First-principles data

Crystal & Symmetry & Theory & Result \\
\hline
Au1 B1 Pt3 & C2/m & r²SCAN & modulus of the boron nuclear quadrupole coupling e²Qq/h 0.353 MHz; position of the highest-frequency peak in the boron NQR spectrum 0.181 MHz \\
Ir1 Ni1 & P4/mmm & r²SCAN & modulus of the iridium nuclear quadrupole coupling e²Qq/h 139 MHz; position of the highest-frequency peak in the iridium NQR spectrum 69.7 MHz \\
F9 Hg2 Mg1 Rb3 & P$\bar{3}$m1 & r²SCAN & modulus of the mercury nuclear quadrupole coupling e²Qq/h 6.46 MHz; position of the highest-frequency peak in the mercury NQR spectrum 3.23 MHz \\
Ir1 Te6 Ti2 & C2/m & r²SCAN+rVV10 & modulus of the iridium nuclear quadrupole coupling e²Qq/h 203 MHz; position of the highest-frequency peak in the iridium NQR spectrum 102 MHz \\
Au2 Ba1 Zn5 & Immm & r²SCAN & modulus of the gold nuclear quadrupole coupling e²Qq/h 135 MHz; position of the highest-frequency peak in the gold NQR spectrum 67.7 MHz \\
Al1 Au1 Ti1 & P6$_3$/mmc & r²SCAN & modulus of the gold nuclear quadrupole coupling e²Qq/h 207 MHz; position of the highest-frequency peak in the gold NQR spectrum 103 MHz \\
Ir1 Pd3 Sc2 Sn4 & P$\bar{4}$m2 & r²SCAN & modulus of the iridium nuclear quadrupole coupling e²Qq/h 245 MHz; position of the highest-frequency peak in the iridium NQR spectrum 123 MHz \\
Cl6 Hg1 Rb1 U1 & P$\bar{3}$1c & r²SCAN+rVV10 & modulus of the mercury nuclear quadrupole coupling e²Qq/h 26.8 MHz; position of the highest-frequency peak in the mercury NQR spectrum 13.4 MHz \\
Al2 Co1 Hf2 Ir2 Mg1 & P$\bar{4}$m2 & r²SCAN & modulus of the hafnium nuclear quadrupole coupling e²Qq/h 678 MHz; position of the highest-frequency peak in the hafnium NQR spectrum 137 MHz \\
Al1 Au2 Ga1 La1 & I$\bar{4}$m2 & r²SCAN & modulus of the gold nuclear quadrupole coupling e²Qq/h 17.3 MHz; position of the highest-frequency peak in the gold NQR spectrum 9.98 MHz \\
Ir1 La2 Sn8 & P4/mmm & r²SCAN & modulus of the iridium nuclear quadrupole coupling e²Qq/h 95.5 MHz; position of the highest-frequency peak in the iridium NQR spectrum 47.8 MHz \\
LaPd5Au2 & I4/mmm & r²SCAN & modulus of the gold nuclear quadrupole coupling e²Qq/h 4.89 MHz; position of the highest-frequency peak in the gold NQR spectrum 2.44 MHz \\
Cr1 Ir2 Pd1 & R$\bar{3}$m & r²SCAN & modulus of the iridium nuclear quadrupole coupling e²Qq/h 91.2 MHz; position of the highest-frequency peak in the iridium NQR spectrum 47.8 MHz \\
Cl8 Cs3 Hg2 Rb1 & P$\bar{3}$m1 & r²SCAN+rVV10 & modulus of the mercury nuclear quadrupole coupling e²Qq/h 196 MHz; position of the highest-frequency peak in the mercury NQR spectrum 98.0 MHz \\
Au2 Pd1 Zn1 & P4/mmm & r²SCAN & modulus of the gold nuclear quadrupole coupling e²Qq/h 180 MHz; position of the highest-frequency peak in the gold NQR spectrum 94.1 MHz \\
Bi2 Hf6 Ir1 & P$\bar{6}$2m & r²SCAN & modulus of the bismuth nuclear quadrupole coupling e²Qq/h 52.5 MHz; position of the highest-frequency peak in the bismuth NQR spectrum 8.74 MHz \\